Calculated properties

| Crystal | Space group | Functional | Result | lab value |
|---|---|---|---|---|
| Ta2BeB | Amm2 | GGA-PBE | net magnetic moment 0.00 μB/atom | - |
| beryllium iodide | P4_2/nmc, No. 137 | r2SCAN+U+rVV10 | density 4.66 g/cm³ | BeI2 (orthorhombic, Ibam): density = 4.325 g/cm³ (298 K) |